Formula & Space group & Case & Functional & Remark & Result \\
\hline
a-InGaZnO$_4$ obtained at a quenching rate of 3 K ps⁻¹ & - & O atom (bonded to 2 In and 2 Zn; 3.64 Å from the defect) at interstitial H (charge -1; as a hydroxyl; nearest metals Zn at 2.3 Å, Zn at 2.5 Å, In at 2.6 Å, In at 2.6 Å and Ga at 3.0 Å) & LAK on r²SCAN geometries & such values missed their lab check; a learned potential made the glass; it may ionize in a larger cell; metals trap two of the electrons, and in HSE06 such forms are almost never as stable as charge +1 & ¹⁷O quadrupolar coupling constant C_Q 1.43 MHz \\
gas-phase ion-pair formation e⁻ + Zr(OMe)3(SMe) → Zr(OMe)2(SMe)⁺ + OCH3⁻ + e⁻ & - & - & B2GP-PLYP-D3(BJ)//ωB97X-D3(BJ) & not checked against measurements & 0 K thermochemical threshold energy 9.45 eV \\
bare Ru(0001) & - & surface Ru atom (bonded to 9 Ru, and to Cl and Al of the adsorbate; level with the adsorbate-free surface's top heavy atom; one of 2 alike) beside intact adsorbed AlCl3, coverage 0.99 per nm² & r²SCAN+rVV10 & at best metastable, as a reacted form is lower & shortest Ru–Ru bond 2.59 Å; upper end of the Ru–Ru bond-length range 2.77 Å; Ru–Cl bond length to the adsorbate 2.46 Å; Ru–Al bond length to the adsorbate 2.91 Å \\
cubic CoSi$_2$ (cobalt disilicide) & Fm$\bar{3}$m & fluorite-type structure, under a constant hydrostatic tension of 2 GPa, in tension along [100], other stresses relaxed, stress and strain counted from the hydrostatic state & r2SCAN & run without spin, though a magnetic state lies lower at the highest stress; past the first instability in r2SCAN & minimum phonon frequency over q-points commensurate with a small supercell at a tensile strain of 15% (excluding acoustic modes at Γ, imaginary given as negative) -0.83 THz; minimum phonon frequency over q-points commensurate with a small supercell at a tensile strain of 17.5% (excluding acoustic modes at Γ, imaginary given as negative) -1.45 THz; minimum phonon frequency over q-points commensurate with a small supercell at a tensile strain of 20% (excluding acoustic modes at Γ, imaginary given as negative) -1.73 THz; minimum phonon frequency over q-points commensurate with a small supercell at a tensile strain of 30% (excluding acoustic modes at Γ, imaginary given as negative) -2.00 THz; minimum phonon frequency over q-points commensurate with a small supercell at a tensile strain of 47.5% (excluding acoustic modes at Γ, imaginary given as negative) -5.66 THz \\
monoclinic ZrO$_2$, space group P21/c, doped with lanthanum (6.25% of cation sites) and containing 1.56% compensating oxygen vacancies & - & clamped to the polar phase's (111) plane at +1% biaxial strain, in its own lowest orientation, one quasi-random Zr30La2O63 cell & r²SCAN+rVV10 & - & density 6.112 g/cm^3; effective IR-active phonon frequency 326 1/cm \\
gaseous AlMe2(SiH3) & - & name: dimethyl(silyl)aluminium & ωB97M-V//ωB97X-D3(BJ) & - & Al 3p component of the MO hosting the attached electron after geometry relaxation of the anion 57 %; Al 3s component of the MO hosting the attached electron after geometry relaxation of the anion 14 %; H 1s component of the MO hosting the attached electron after geometry relaxation of the anion 10 %; fraction of the relaxed anion's excess-electron orbital outside the occupied free-atom shells 11 %; r$_{rms}$ of the extra electron's orbital in the relaxed anion 2.4 Å \\
COOH adsorbed on Rh(111) precovered with 6.0 Cl per nm² & - & 1.01 nm² cell & rev-vdW-DF2 & - & shortest adsorbate-to-substrate O–Rh bond distance 2.09 Å; shortest adsorbate-to-substrate C–Rh bond distance 2.00 Å; longest oxygen-carbon bond length in the adsorbate 1.31 Å; d_O–H of the adsorbed species 1.01 Å \\
perovskite-type SrTiO$_3$ in which silicon replaces 1 of the titanium atoms in 8 formula units & - & stress-free, space group R-3, pseudocubic axes a ≤ b ≤ c, single domain at 0 K and fixed strain & LDA & the same calculation in r2SCAN+rVV10 missed its lab check; functionals disagree over twofold along one direction; omits the quantum motion that keeps real SrTiO3 non-polar & directionally averaged static relative permittivity ε$_r$ 201; total (electronic + ionic) dielectric constant along a 201; static relative permittivity along the b axis 201; static dielectric tensor component ε$_{cc}$ 201 \\
pristine monoclinic HfO$_2$($\bar{1}$11) & - & surface Hf atom (bonded to 6 O, and to C of the adsorbate; 0.8 Å below the adsorbate-free surface's top heavy atom) beside intact adsorbed AlEt3, coverage 0.76 per nm² & r²SCAN ΔSCF on r²SCAN+rVV10 geometries & its lab check passed, but had no case like this; less sure for a transition metal in a compound & Hf 4f7/2 relative binding energy (substrate line set to zero) 0.04 eV; Hf 4f7/2 XPS shift due to initial-state effects, measured from the substrate's own peak 0.05 eV; final-state component of the Hf 4f7/2 CLS (referenced to the substrate line) -0.01 eV \\
gas-phase reaction SiMe3(iPr-amd) → SiMe3 + iPr-amd & - & iPr-amd: N,N'-diisopropylacetamidinato & a collision-limit estimate on CCSD(T)//PBE0-D3(BJ) & not checked against measurements & common logarithm of an upper bound on the high-pressure-limit rate constant in s⁻¹ at 200 °C -21.8; common logarithm of an upper bound on the high-pressure-limit rate constant in s⁻¹ at 300 °C -14.3; common logarithm of an upper bound on the high-pressure-limit rate constant in s⁻¹ at 400 °C -9.1 \\
diamond cubic silicon & Fd$\bar{3}$m & K interstitial defect, charge +1, no free-carrier scattering & HSE06 (partly with r²SCAN force constants) + T-matrix and Boltzmann transport & the same calculation in r2SCAN missed its lab check on dopants that give free carriers & κ$_{ph}$ (T = 300 K, n$_{def}$ = 1 × 10¹⁷ cm⁻³) 174 W/(m K); κ$_{lat}$(300 K) at a defect concentration of 1×10¹⁸ cm⁻³ 171 W/(m K); k$_L$ (300 K, defect conc. 1e19 cm⁻³) 153 W/(m K); lattice thermal conductivity κ$_L$ (300 K, 1e20 defects/cm³) 94.7 W/(m K); lattice thermal conductivity at 300 K for a defect concentration of 1 × 10²¹ cm⁻³ 40.0 W/(m K) \\
amorphous SiO$_2$ surface with Si-CH$_3$ species at an areal density of 4.1 nm⁻² & - & surface O atom (bonded to Si, and to Al of the adsorbate; 0.5 Å below the adsorbate-free surface's top heavy atom) beside reacted AlEt3 (split into C4H10Al (on O) and C2H5 (on Si)), coverage 0.69 per nm² & r²SCAN on r²SCAN+rVV10 geometries & one small patch, and a learned potential made the glass; other products may be lower & ground-state q$_{Bader}$(O) -1.63 e; final-state partial charge on O from Bader analysis, including the charge of the core hole -0.91 e \\
the aqueous cleavage of the Si-N bond of Si(NH2)3-N(CH3)SiH3 (a cluster model of SiCN) by H3PO4 & - & 3 further explicit waters, etchant at 1 mol/L, associative path & ωB97M-V/C-PCM//B3LYP-D4 & this method missed its lab check & ΔG(separated reactants → reactant complex) at 25 °C -4.7 kJ/mol; Gibbs free energy difference ΔG at 25 °C of transition state 1 (Si-O formation accompanied by H transfer) with respect to the sum of the isolated reactants 22.2 kJ/mol; Gibbs energy change from the separated reactants to the first intermediate (adduct) at 25 °C -54.6 kJ/mol; free energy of the second transition state (2 hydrogen transfers) with respect to the isolated reactants at 25 °C 7.1 kJ/mol; ΔG(IM2) relative to isolated reactants (adduct, T = 25 °C) -9.9 kJ/mol; relative free energy of TS3 (2 H transfers, 25 °C, isolated reactants = 0) 0.1 kJ/mol \\
isolated neutral Zn–Pb diatomic system & - & lowest electronic state found, spin-unrestricted & scalar-relativistic r²SCAN & - & spin-squared expectation value ⟨S²⟩ at 1.4 Å 2.01; spin-squared expectation value ⟨S²⟩ at 1.5 Å 2.01; spin-squared expectation value ⟨S²⟩ at 1.6 Å 2.01; spin-squared expectation value ⟨S²⟩ at 1.8 Å 2.01; spin-squared expectation value ⟨S²⟩ at 2 Å 2.01; spin-squared expectation value ⟨S²⟩ at 2.2 Å 2.02 \\
CH3CC adsorbed on Ni/Si-terminated NiSi(111) & - & - & rev-vdW-DF2 & - & Bader charge on the adsorbate (net) -2.00 e; ΔΦ upon adsorption (1 adsorbate per 1.16 nm²) -0.25 eV; maximum harmonic vibrational wavenumber of the adsorbate 2994 1/cm \\
bare monoclinic WO$_3$(001) substrate & - & ordered monolayer of the carboxylic acid C7H6O2 (R-COOH → RCOO* + H*, R = phenyl, H* on a surface anion), 3.69 molecules per nm², 2 per cell & BEEF-vdW on rev-vdW-DF2 geometries & this kind of calculation missed its lab check; such changes were mostly too negative; protons moved, so the layer isn't quite the equation's product & change in work function after coating, taken as the vacuum-level step with band bending neglected -2.34 eV \\
gas-phase dissociative electron attachment e⁻ + InMe(NHMe) → InMe⁻ + NHMe & - & - & PBE0-D3(BJ)//ωB97X-D3(BJ) & not checked against measurements & 0 K thermochemical threshold energy 1.06 eV \\
an O vacancy in amorphous In-Zn oxide (In:Zn = 5:1) & - & 174-atom sample no. 4 & HSE06 (relaxed in HSE06) & a learned potential made the glass; not checked against measurements; corrected for the glass's own relaxation & long-range diffusion barrier relative to the most stable site, q = +2 1.31 eV \\
aqueous-phase Si–O bond scission in the SiO$_2$ cluster model Si(OSiH$_3$)F$_2$-OSiH$_3$ by HO$_2$⁻ without O–O cleavage in the anion & - & 3 further explicit waters, etchant at 1 mol/L, associative path & PBE0-D3(BJ)/SMD//B3LYP-D4 & this method missed its lab check; no saddle was found, so a constrained structure stands in for it & G(TS1) − G(separated reactants) for Si–O formation at 25 °C 33.3 kJ/mol \\
gaseous BH2(iBu) & - & - & PBE0-D3(BJ) & - & permanent dipole moment 0.67 D; HOMO energy level -8.66 eV; calculated HOMO–LUMO gap 7.43 eV; zero-point vibrational correction 370.7 kJ/mol; standard-state entropy at 298 K 342 J/(mol K); calculated harmonic wavenumber of the strongest IR absorption band 2637 1/cm \\
gaseous WO2(OiPr)2 & - & name: diisopropoxodioxotungsten & binary-encounter-Bethe (BEB) theory on Hartree-Fock orbitals with an ωB97M-V threshold & not checked against measurements; Hartree-Fock's electronic state may differ from DFT's & σ$_{ion}$ (total, electron impact, 100 eV) 23.9 Å²; σ$_{ion}$ (total, electron impact, 200 eV) 19.9 Å²; σ$_{ion}$ (total, electron impact, 500 eV) 12.1 Å²; σ$_{ion}$ (total, electron impact, 1000 eV) 7.46 Å² \\
Ge dangling bond back-bonded to two Ge and one O near the Al$_2$O$_3$/Ge(001) interface & - & 0.3 Å into the Ge from interface 2, the lower (001) face of Ge against Al2O3, total charge 0, reaction: Ge• + HF → Ge-F + H & HISS & one path at one site in one model; the released atom ends up bonded, not free; not checked against measurements & energy of the transition state relative to the final state 0.22 eV \\
elementary step Sc(CH$_3$C(CH$_2$)CH$_3$)Cl$_2$* → ScCl$_2$* + CH$_3$C(CH$_2$)CH$_3$* over Al–Sc-terminated Al$_3$Sc(111) & - & - & harmonic transition-state theory on r²SCAN+rVV10//rev-vdW-DF2 & the same calculation in rev-vdW-DF2 missed its lab check on barriers; only an estimate, as no saddle converged & log10 k$_f$(200 °C) in s⁻¹ 6.5; log10 k$_f$(300 °C) in s⁻¹ 7.7; log10 k$_f$(400 °C) in s⁻¹ 8.5; log10 of the reverse rate coefficient in s⁻¹ per surface site at 300 °C, for unit coverages of the reacting species 11.4 \\
the gas-phase dissociative electron attachment e⁻ + RuBr2 → RuBr + Br⁻ & - & - & B2GP-PLYP-D3(BJ)//ωB97X-D3(BJ) & not checked against measurements & 0 K thermochemical threshold energy 0.07 eV \\